First-principles data

| Formula | Symmetry | Method | Cell volume per atom [Å^3/atom] |
|---|---|---|---|
| orthorhombic BaCuFeAs$_{2}$ | F222 | PBE | 21.5 |